Computed values

According to SevenNet-0 (machine-learned potential), MgHfO3 in R-3, rhombohedral has a bulk elastic modulus of 146 GPa. At the HSE06 hybrid DFT level, TaIr2 in P2/m shows a calculated electronic band gap of 0.00 eV. According to r2SCAN meta-GGA, CaMg2P2 in P-3m1 (-3.6% uniaxial strain along [0001]) has a lowest optical phonon frequency at Γ (imaginary shown as negative) of 174.8 cm-1, a directionally averaged lattice thermal conductivity κL at 300 K of 10.36 W m⁻¹ K⁻¹, a lattice thermal conductivity perpendicular to the c axis at 300 K of 10.42 W m⁻¹ K⁻¹, a κL along the c axis at 300 K of 10.24 W m⁻¹ K⁻¹ and an isotopically pure lattice thermal conductivity κ_pure at 300 K, averaged over x, y and z of 10.69 W m⁻¹ K⁻¹. At the DFT (PBEsol) level, scheelite-type AgTcO4 in I41/a shows a lowest optical phonon frequency at Γ (imaginary shown as negative) of 69.36 cm-1. According to DFT (PBEsol), InAu2Sb in Pm, monoclinic (+1.5% [010] uniaxial strain) has a volume of 21.4 A^3/atom. According to PET-OMAD-S (machine-learned potential), YPd5Si in P4/mmm has a bulk elastic modulus of 151 GPa. At the PET-OMat-S (machine-learned potential) level, TaNi2In in Fm-3m, cubic shows a volume of 14.7 A^3/atom. According to DFT (PBEsol), BaCaNb2O6 in Fm-3m, cubic (7.5 GPa) (remark: without LO-TO splitting) has a highest optical phonon frequency at Γ of 811 cm-1. According to DFT (PBEsol), WC-type TaC (remark: without LO-TO splitting) has a highest optical phonon frequency at Γ of 524 cm-1. At the SevenNet-l3i5 (machine-learned potential) level, K5PS in P4/mmm, tetragonal shows a bulk elastic modulus of 17 GPa. According to SCAN+rVV10, Hf3Ru2Ni in P4/mmm, tetragonal (with the lattice vectors of Hf3Ru2Ir) has a near-Fermi-level density of states (DOS, window half-width ≈ 0.2 eV) of 0.685 states/eV per atom. At the rVV10 level, TaV2S6 in R-3, rhombohedral shows a net magnetic moment μ of 0.26 μB per atom. According to r2SCAN meta-GGA, Pb5SSeTe3 in R3m, rhombohedral (remark: without LO-TO splitting) has a highest optical phonon frequency at Γ of 217 cm-1. According to PET-OMat-S (machine-learned potential), AgTaTe3 in Cmcm has a bulk elastic modulus of 49 GPa. According to DFT (PBEsol), Y3Co2Ga in P4/mmm, tetragonal (-2.25% (001) biaxial strain, out-of-plane dimension fixed) has a near-Fermi-level density of states (DOS, window half-width ≈ 0.2 eV) of 0.552 states/eV per atom, a spin polarisation near the Fermi level of 10.64 %, a largest local magnetic moment (spin contribution) of 0.630 Bohr magnetons and a direction-averaged in-plane stress σip (positive for tension) of -4.809 GPa. At the HSE06 hybrid DFT level, Ge2Si in I-4m2, tetragonal (+4.5% [001]/[110] shear strain) shows a calculated electronic band gap of 0.74 eV. At the r2SCAN meta-GGA level, LiBeP in F-43m, cubic shows a hole effective mass (harmonic mean over directions) of 0.275 m₀. According to r²SCAN+D3(BJ), Rb3WO3F3 in R3, rhombohedral has an electron effective mass of 2.74 m₀. At the DFT-LDA level, InB3Sb4 in P-4m2, tetragonal shows a calculated electronic band gap of 0.00 eV. According to r2SCAN meta-GGA, loellingite FeAs2 (8 GPa) has a bulk elastic modulus of 188 GPa. At the r2SCAN meta-GGA level, CoSb2 in I4/mcm, tetragonal shows a near-Fermi-level density of states (DOS, window half-width ≈ 0.2 eV) of 0.840 states/eV per atom. At the SevenNet-0 (machine-learned potential) level, ZrV2TaN4 in P2/m, monoclinic (remark: without LO-TO splitting) shows a highest optical phonon frequency at Γ of 502 cm-1. At the SevenNet-l3i5 (machine-learned potential) level, MgZnPbSnTe4 in P2/m, monoclinic shows a Hill-averaged shear modulus GH of 11.05 GPa, a Hill-averaged Young's modulus of 30.47 GPa, a νH of 0.379, a longitudinal sound velocity vl (polycrystalline) of 2.963 km/s, a polycrystalline shear wave velocity of 1.308 km/s and a θD from elastic constants of 141.8 K. At the r2SCAN meta-GGA level, Sn4CdSeTe4 in R3m shows a crystal density of 6.345 g/cm3, an average nearest-neighbor distance of 3.013 Å, an a-axis length of 4.414 Å, a lattice parameter c of 54.74 Å and a mean bond length between the Cd site and its 6 nearest neighbours of 3.032 Å. According to r²SCAN+SOC, AgInSn2 in P4/mmm, tetragonal has a volume of 24.3 A^3/atom. At the DFT (PBEsol) level, CsHSe in R3m, rhombohedral shows a second-order elastic constant C13 of 7.69 GPa, a second-order elastic constant C33 of 9.17 GPa, a second-order elastic constant C44 of 7.15 GPa, a νH of 0.358, a longitudinal sound velocity vl (polycrystalline) of 1.992 km/s and a polycrystalline shear wave velocity of 0.938 km/s. According to PET-OMAD-S (machine-learned potential), AgAl7 in Pmmm has a lowest optical phonon frequency at Γ (imaginary shown as negative) of 72.51 cm-1. At the TPSS level, SiC in P-6m2, hexagonal shows a near-Fermi-level density of states (DOS, window half-width ≈ 0.2 eV) of 0.278 states/eV per atom and an average electron speed at the Fermi level of 10.89 10⁵ m/s. At the DFT (PBEsol) level, NbNiSn in F-43m, cubic (4.5 GPa) shows a lowest optical phonon frequency at Γ (imaginary shown as negative) of 205.5 cm-1. At the HSE06+D3 level, HfZrS3Se in Pm (-2% uniaxial strain along [001]) shows a calculated Eg (direct) of 1.670 eV, an E_strain of 3.971 meV per atom and a uniaxial stress (+ tensile, − compressive) of -2.614 GPa. According to DFT (PBEsol), Sr2Y2O5 in C2/m, monoclinic has a θD from elastic constants of 427.1 K. According to PET-OMat-S (machine-learned potential), Sc4C2SbP in P-6m2, hexagonal has a second-order elastic constant C44 of 50.15 GPa, a νH of 0.280, a longitudinal sound velocity vl (polycrystalline) of 6.253 km/s, a polycrystalline shear wave velocity of 3.458 km/s and a θD from elastic constants of 446.2 K.